Simulation summary

When BiLa2N in P4/nmm is calculated with r2SCAN+rVV10 (remark: has imaginary modes; may be too low, without LO-TO splitting), the highest phonon frequency is 527 cm-1. We ran r2SCAN+SOC on electrons in Li2CaTa2O7 in Cmcm and found that its Seebeck coefficient at 900 K (doping 1e+18 per cm³) is -645 μV/K, its Seebeck coefficient at 900 K (doping 1e+19 per cm³) is -447 μV/K, its Seebeck coefficient at 900 K (doping 1e+20 per cm³) is -250 μV/K and its Seebeck coefficient at 900 K (doping 1e+21 per cm³) is -72 μV/K. When Ga2BaAs2O7 in R32 is calculated with r2SCAN, the electronic permittivity is 3.04, the ionic permittivity is 6.84, the refractive index is 1.74, the birefringence is 0.089, the reflectance below the gap is 0.074 and the electronic polarisability is 20.1 Å³ per formula unit. We ran HSE06+SOC on In2Se3 in Cc and found that its undoped carriers of each sign (900 K) is 4.4e+15 per cm³. When CuGdBaSe3 in Cmcm (at 300 K) is calculated with r2SCAN+rVV10, the median speed (heat carriers along the best direction) is 1.6 km/s and the median lifetime (heat carriers along the best direction) is 11 ps. In experiments on CdS (P63mc), the linear thermal expansion coefficient is 4 10⁻⁶/K (in the basal plane, 298 K) and the linear thermal expansion coefficient is 4 10⁻⁶/K (greenockite, along c). When hexagonal CdS is calculated with r2SCAN+rVV10, the thermal expansion at 300 K (a) is 3.2 ppm/K, the thermal expansion at 300 K (b) is 3.2 ppm/K and the thermal expansion at 300 K (c) is 2.3 ppm/K. When Mo3Cs2O10 in C2/c is calculated with r2SCAN, the highest phonon frequency is 983 cm-1, the mean phonon frequency is 353 cm-1, the Debye temperature of the mean phonon frequency is 676 K, the widest phonon gap is 127 cm-1, the zero point energy is 65.6 meV/atom and the isochoric specific heat at 298 K is 0.398 J/(g K). We ran HSE06+SOC on n-type conduction in GeS2 in I-42d and found that its Seebeck coefficient at 300 K (doping 1e+18 per cm³) is -582 μV/K, its Seebeck coefficient at 300 K (doping 1e+19 per cm³) is -384 μV/K, its Seebeck coefficient at 300 K (doping 1e+20 per cm³) is -192 μV/K and its Seebeck coefficient at 300 K (doping 1e+21 per cm³) is -62 μV/K. When Sc5CuTe8 in F-43m (at 300 K) is calculated with r2SCAN+rVV10, the frequency below which heat is carried in 100 nm grains (50%) is 35 cm-1 and the frequency below which heat is carried in 100 nm grains (90%) is 83 cm-1. When Ag2GeSeS2 in Cmc21 is calculated with r2SCAN, the rms displacement along one axis at 298 K (Ag) is 0.220 Å, the rms displacement along one axis at 298 K (Ge) is 0.115 Å, the rms displacement along one axis at 298 K (Se) is 0.144 Å and the rms displacement along one axis at 298 K (S) is 0.154 Å. When Be3SrO4 in P-62c is calculated with r2SCAN (remark: signs depend on the cell's orientation), the piezoelectric stress coefficient (e11) is 0.09 C/m². When SrMo2O12As2 in P21/c (at 600 K) is calculated with r2SCAN, the frequency below which heat is carried in 100 nm grains (50%) is 71 cm-1 and the frequency below which heat is carried in 100 nm grains (90%) is 356 cm-1. When C4H4AgF4N2NbO in Cmce is calculated with r2SCAN and r2SCAN+rVV10, the highest polar longitudinal frequency is 3235 cm-1. We ran r2SCAN on In2S3 in I41/amd and found that its rms displacement along one axis at 298 K (In) is 0.112 Å and its rms displacement along one axis at 298 K (S) is 0.103 Å. When CrAlGd3S7 in P1 (at 300 K) is calculated with r2SCAN, the cubic forces at classical thermal displacements percent of harmonic is 18, the four phonon percent of heat carrying phonons scattering is 5 and the tunnelling percent of conductivity is 20. We ran r2SCAN+SOC on holes in Sn4GeSe5 in I4 (remark: The undoped crystal's own electrons and holes change the coefficient by 10 μV/K or more up to 10¹⁹ per cm³ at 600 K and up to 10²⁰ at 900 K, and the second set's often at heavier doping and lower temperature too. Those values hang on the gap, and on giving electrons and holes the same relaxation time. r2SCAN usually makes a gap too narrow. HSE06 gives these bands a gap of 0.34 eV) and found that its highest power factor over relaxation time (with a coefficient of at least 100 microvolt per K, 300 K) is 14 ×10¹⁰ W/(m K² s).